Simulation summary

With DFT-r2SCAN, we obtain for In-doped, O-deficient tetragonal HfO₂ (P42/nmc) with In on 12.5% of cation sites and compensating vacancies on 3.12% of O sites (zero stress, one Hf₂₈In₄O₆₂ special quasirandom structure (SQS)) (remark: the same calculation in r2SCAN+rVV10 missed its lab check; the tetragonal cell is distorted, and is tetragonal only on average) a total energy relative to the ferroelectric orthorhombic phase (Pca21) of 13.1 meV per formula unit.
Calculations on yttrium-substituted HfO₂ in the ferroelectric o-phase (Pca21) with a cation doping level of 6.25%, a compensating vacancy concentration of 1.56% of O sites and sequential dopant filling of adjacent (001) cation layers (Hf₃₀Y₂O₆₃ periodic cell, no epitaxial constraint, relaxed lattice) with DFT-r2SCAN (remark: not checked against measurements) yield a bulk modulus K (VRH) of 215 GPa and a shear modulus (Voigt–Reuss–Hill average) of 109 GPa.
With ωB97M-V//ωB97X-D3(BJ), we obtain for gaseous ScO(OH) (name: hydroxooxoscandium) (remark: not checked against measurements) a vertical ionization potential of 9.50 eV, an IP_ad of 8.73 eV, an EA_vert of 0.78 eV, an EA (adiabatic) of 0.88 eV and a vertical detachment energy (VDE) of the anion of 0.95 eV.
Calculations on the CH₃OH + F → CH₃O + HF reaction with all species adsorbed on Ru(0001) with harmonic transition-state theory on r2SCAN+rVV10//rev-vdW-DF2 (remark: the same calculation in rev-vdW-DF2 missed its lab check on barriers; a lower minimum lies just before the saddle) yield a base-10 logarithm of the per-site forward rate constant in s⁻¹ at 200 °C and unit coverages of 10.8, a base-10 logarithm of the per-site forward rate constant in s⁻¹ at 300 °C and unit coverages of 11.2 and a base-10 logarithm of the per-site forward rate constant in s⁻¹ at 400 °C and unit coverages of 11.5.
Calculations on Ta substituting for one Si atom in the outermost atomic layer of Si-terminated IrSi(011) (axes chosen so that b < a < c) with rev-vdW-DF2 yield a h_Ta above the clean-surface top atomic plane of 0.44 Å, an off-site relaxation distance of tantalum of 0.46 Å, a nearest-neighbor Ta–Ir distance of 2.52 Å, a nearest-neighbor Ta–Si distance of 2.83 Å, a QTAIM charge of Ta of 1.20 e and a max. host atom displacement of 0.20 Å.
Calculations on the gas-phase reaction Ru(dmbd)(CO)2 + Si(NH2)(OSiH3)3 → RuH(NHSi(OSiH3)3)(dmbd)(CO)2 (second reactant: a molecular model of an amino group on oxide; surface modeled: silicon oxynitride; dmbd: 2,3-dimethylbutadiene) with PW6B95-D3(BJ)//ωB97X-D3(BJ) (remark: not checked against measurements) yield an activation enthalpy at 298 K relative to the separated reactants on the singlet surface of 59.9 kJ/mol.
With ωB97X-D3(BJ), we obtain for gaseous SnCl3(OtBu)⁻ (doublet, anion of: (tert-butoxo)trichlorotin) a highest Hirshfeld spin population among the chlorine atoms of 0.21 and an OtBu Hirshfeld spin population of 0.06.
Calculations on N on O's site in amorphous In-Ga-Zn oxide (In:Ga:Zn = 3:1:1) (at an O site originally bonded to Ga at 1.86 Å, Zn at 2.06 Å, In at 2.34 Å, In at 2.48 Å) with HISS (remark: a learned potential made the glass; not checked against measurements, and a related check on crystals missed; one site in one model) yield an O vacancy filling energy relative to ½N₂ (q = 0 empty, q = -1 filled, EF at the CBM, negative if exothermic) of -0.06 eV and an O vacancy filling energy relative to ½N₂ (q = +2 empty, q = -1 filled, EF at the CBM, negative if exothermic) of 1.42 eV.
Calculations on the gas-phase reaction La(iPr-fmd)3 + NH3 → La(NH2)(iPr-fmd)2 + HiPr-fmd (iPr-fmd: N,N'-diisopropylformamidinato) with ωB97M(2)//PBE0-D3(BJ) (remark: not checked against measurements) yield a reaction enthalpy at 298 K of 117.8 kJ/mol.
Calculations on the surface reaction HCN_ads → CH_ads + N_ads on single-crystal Rh(111) with harmonic transition-state theory on RPBE//rev-vdW-DF2 yield a base-10 logarithm of the forward reaction rate constant in s⁻¹ at 200 °C of 3.4, a base-10 logarithm of the forward reaction rate constant in s⁻¹ at 300 °C of 5.0, a base-10 logarithm of the forward reaction rate constant in s⁻¹ at 400 °C of 6.2, a lg(k_rev/s⁻¹) at 300 °C, site-normalised, unit coverages of -0.3 and a log₁₀ of the surface reaction probability per collision from the gas phase at 300 °C of -5.2.
Calculations on gaseous BMe(NMe2)⁻ (singlet, anion of: (dimethylamido)(methyl)boron) with ωB97X-D3(BJ) (remark: more diffuse functions might bind the anion more; the ion is at best metastable) yield a Hirshfeld partial charge on boron of -0.41 e, a methyl ligand charge (Hirshfeld) of -0.28 e and a dimethylamido ligand charge (Hirshfeld) of -0.31 e.
Calculations on HexSH adsorbed on TiN(111), with a full layer of O in the places of the next N, and H on one O in three (molecular adsorption, coverage 0.62 nm⁻²) with r2SCAN+rVV10 (remark: an idealized termination) yield a shortest O-H···S hydrogen bond length, from surface H to acceptor S of 2.16 Å.
Calculations on a C atom (bonded to 2 H, O and C) of gaseous butanol (BuOH) (single molecule in vacuum) with PBEsol ΔSCF on r2SCAN+rVV10 geometries yield a C 1s ionization potential (IP, relative to vacuum, aligned to one experimental line) of 292.10 eV and a ΔEB(C 1s) relative to C bound to 4 H in CH₄(g) of 1.26 eV.
Calculations on the recoil ejection of Cl from the surface of initially bare monoclinic HfO2(-111), then modified (added HCl: 3.1 per nm²) (kick along the outward normal to the Cl atom, which has 1 Cl-Hf bond to the surface and is outermost, 1.31 nm² cell at 0 K) with RPBE on r2SCAN geometries (remark: not checked against measurements) yield a neutral Cl removal energy at frozen geometry of 5.20 eV.
With transition-state theory on rev-vdW-DF2//r2SCAN+rVV10, we obtain for tetrakis(tert-butoxo)hafnium adsorbed on a full inhibitor layer of bis(dimethylamino)dimethylsilane (bound by SiMe2(NMe2)2 + H* → SiC4H12N* + C2H7N; 2.1 per nm²), less one molecule per cell, on amorphous SiO2 with 4.1 OH per nm² (1.45 nm² cell) (remark: not checked against measurements; crowded by its periodic images; one patch of a glass that a learned potential made; the reference layer relaxed to a lower form; the slab has a lower form; with estimated vibrations) a log10 of the rate coefficient for molecular desorption in s⁻¹ at 150 °C of 11.5.
With PBE0-D3(BJ)//ωB97X-D3(BJ), we obtain for gaseous PdCl2(PMe3) (name: dichloro(trimethylphosphine)palladium) (remark: not checked against measurements) a vertical ionization potential of 8.56 eV, an IP_ad of 8.38 eV, an EA_vert of 1.35 eV, an EA (adiabatic) of 1.91 eV and a vertical detachment energy (VDE) of the anion of 2.44 eV.
Calculations on the gas-phase dissociation Pd(allyl)(NH2) → Pd(NH2) + allyl with PBE0-D3(BJ)//ωB97X-D3(BJ) (remark: not checked against measurements) yield a bond dissociation energy at 0 K of 2.64 eV.
With rev-vdW-DF2, we obtain for the reaction SiCl* + H* → HCl* + Si* on Si-terminated NbSi2(10-12) (remark: not checked against measurements) an energy change of the surface reaction, each species adsorbed on its own of 1.57 eV.
With DFT-PBEsol, we obtain for a single P adatom on the Cu(100) surface (remark: not checked against measurements) an E_ads (vs. isolated atom, negative = bound) of -5.029 eV.
Calculations on an O atom (bonded to 1 Ga and 2 Zn at 1.86 to 1.96 Å) in amorphous InGaZnO4 of low density (5.24 g/cm³) (defect-free, quenched sample 3) with LAK on r2SCAN geometries (remark: such values missed their lab check; a learned potential made the glass) yield a ¹⁷O quadrupole coupling constant (C_Q) of 4.15 MHz.
Calculations on N on the Si site in β-Si₃N₄ (charge -2, spin 1/2, about C1 symmetry, nucleus: N with 2 N at 1.42 to 1.43 Å, part of the defect and with the most spin) with PBEsol on HSE06 geometries yield an isotropic part of the nitrogen-14 hyperfine tensor of 21.5 MHz, a ¹⁴N dipolar HFCC A_dip (A∥ = A_iso + 2A_dip) of 33.7 MHz, a ¹⁴N nuclear quadrupole coupling constant of 4.71 MHz and a Voronoi spin population of the atom of 0.575 electrons.
Calculations on C in an interstitial position in molybdenite (MoS₂) (P6₃/mmc, no. 194) with r2SCAN+rVV10 (remark: the spin is unsure; a lower state may be missing) yield an unpaired electron number in the q = -1 state of 1, an unpaired electron number in the q = -2 state of 0.0 and a local magnetic moment on the C atom in charge state -1, within its PAW sphere of 0.01 μB.
Calculations on CH₃C(CH₂)CH₃* → CH₃C(CH₂)CH₂* + H* on the Al-terminated RuAl(100) surface with optB88-vdW//rev-vdW-DF2 (remark: the same calculation in rev-vdW-DF2 missed its lab check) yield an energy barrier for the surface reaction from the adsorbed initial state of 1.08 eV and an ETS − E(gas-phase reactant) of 0.15 eV.
Calculations on wurtzite AlN with Zn on 25% of the cation sites and Ti on 25% of the cation sites (stress-free, one quasi-random Al24Zn12Ti12N48 cell) with DFT-HSE06 yield an open-circuit longitudinal sound velocity along the c axis of 8.34 km s⁻¹.
With DFT-HSE06, we obtain for interstitial Mg in cubic Sc2O3 (Ia-3) (remark: a lower state may be missing; the carriers may be the host's own; this method missed its lab check on levels) an emission FWHM at 300 K for hole capture in charge state +1 of 0.66 eV.
Calculations on Si dangling bond back-bonded to two Si and one O near the interface of the HfO₂/SiO₂/Si(001) stack (0.6 Å into the Si from interface 1, the upper (001) face of Si against SiO2, total charge 0, reaction: Si-H + HCl → Si-Cl + H2) with HISS + transition-state theory with a kT/h prefactor (remark: one path at one site in one model; the products have a lower arrangement; not checked against measurements) yield a log10(k_rev/s⁻¹) with zero-point energy correction at 125 °C of -12.5 and a log10(k_rev/s⁻¹) with zero-point energy correction at 400 °C of -1.9.
Calculations on a Ga atom (bonded to 4 O; 3.70 Å from the defect) at an O vacancy (charge 0; the missing O was bonded to 1 In, 1 Ga and 1 Zn; nearest metals Ga at 1.5 Å, In at 1.9 Å, Zn at 2.5 Å, Ga at 3.4 Å and Zn at 3.5 Å) in amorphous 2:1:1 indium-gallium-zinc oxide with DFT-r2SCAN (remark: not checked against measurements; a learned potential made the glass; with the core hole its sign may differ) yield an initial-state ΔBE(Ga 1s) vs. the Ga mean in the defect-free film of -0.21 eV and a Ga 1s BE shift (initial state only, same atom, defective minus pristine) of 0.04 eV.
Calculations on a 0°-aligned MoSe₂/MoSe₂ bilayer (bottom layer AbA, top layer BcB) (under -1% biaxial strain, stacking listed bottom to top, anions in uppercase) with rev-vdW-DF2 (remark: not checked against measurements) yield a VBM relative to the vacuum level above of -5.449 eV and a vacuum-aligned CBM (top-side vacuum reference) of -4.208 eV.
With transition-state theory on HSE06-D3(BJ)//r2SCAN+rVV10, we obtain for the reaction MoOF4 → MoOF3* + F* (opening one of the surface's Si-Si bonds) on Si(100)-(2×1), with one H on each dimer atom (1.18 nm² cell, gas at 10 Pa) (remark: r2SCAN+rVV10 missed its lab check on sticking probabilities; a lower path may exist; a spin crossing wasn't calculated; a structure isn't fully relaxed; an electron probably moves on adsorption; the product can fall back, so it assumes a further step that takes 1 s; with estimated vibrations) a log10(r_net / s⁻¹) per site at 150 °C, competing reactions neglected of -6.4, a log10(r_net / s⁻¹) per site at 250 °C, competing reactions neglected of -7.1, a log10(r_net / s⁻¹) per site at 350 °C, competing reactions neglected of -8.0 and a log10(r_net / s⁻¹) per site at 450 °C, competing reactions neglected of -8.7.
Calculations on a Cl atom (in Cl3Hf; bonded to Hf) of the adsorbed product of the step HfCl4 → HfCl3* + Cl* on clean GaN(101̄0) (areal coverage of 1.01 per square nanometer) with r2SCAN ΔSCF on r2SCAN+rVV10 geometries (remark: its lab check passed, but had no case like this; the product may have lower forms) yield a Cl 2p3/2 core-electron binding energy (CEBE) from the adsorbate-free substrate's vacuum level on a scale anchored to one measured line of 204.29 eV.
With HSE06-D3(BJ)//r2SCAN+rVV10, we obtain for HfCl4 adsorbed on a full inhibitor layer of acetic acid (bound by AcOH + OH* → C2H3O2* + H2O; 3.4 per nm²), less one molecule per cell, on amorphous WO₃ with 4.1 OH/nm² (model of the native oxide on W) (1.46 nm² supercell) (remark: not checked against measurements; a structure isn't fully relaxed; one patch of a glass that a learned potential made) a molecular E_ads, negative for exothermic adsorption of -1.51 eV.
Calculations on Fe on the Si site in sinoite (Si₂N₂O) (charge -1, spin 5/2, about C1 symmetry, nucleus: Si with 1 O at 1.58 Å and 3 N at 1.73 to 1.74 Å, 3.18 Å from the atom with the most spin) with DFT-HSE06 yield a Voronoi spin population of the atom of 0.014 electrons, a s-projected spin magnetization within the atom's PAW sphere of 0.003 electrons, a Np↑ − Np↓ in the atom's PAW sphere of 0.006 electrons and a d-projected spin magnetization within the atom's PAW sphere of 0.006 electrons.